Computed values

## Cd2HgS3 [Imm2]
PBEsol results
calculated density: 5.764 g/cm3
mean nearest-neighbour (NN) spacing: 2.530 Å
lattice constant a: 4.143 Å
lattice parameter b: 12.41 Å
unit cell dimension c: 5.845 Å
average distance from the Hg site to its 4 nearest neighbors: 2.548 Å